| formula | symmetry | system | theory | remark | result |
|---|---|---|---|---|---|
| a-Si₂N₂O with mixed termination (1.7 NH₂ + 3.4 OH + 3.4 NH per nm²) | - | reaction O-H* + Si2H6 → O-SiH3* + SiH4, A = 1.18 nm², P = 10 Pa | transition-state theory on HSE06-D3(BJ)//r²SCAN+rVV10 | r2SCAN+rVV10 missed its lab check on sticking probabilities; its edge-sharing tetrahedra may be unusually reactive; one patch of a glass that a learned potential made; the slab has a lower form; with estimated vibrations | log10 of the surface reaction rate constant relative to the adsorbed state, k in s⁻¹, T = 250 °C -3.7 |
| SiC | P6₃mc | In substituting for Si at the 30° Si-core basal Shockley partial, 4H polytype, Burgers vector 1/3⟨1-100⟩, line along ⟨11-20⟩, glide plane (0001), core structure: glide set, with its core atoms paired along the line, one defect per 12.3 Å of line | r2SCAN | - | shortest interatomic distance to In at the core in charge state -1 2.15 Å; Löwdin atomic charge of In at the dislocation core (defect charge state -1) 0.72 e; core-centre distance of the minimum-energy site, charge -1 2.7 Å; excess Voronoi cell volume in the defect-free core at its preferred segregation site (charge state -1) 4.3 % |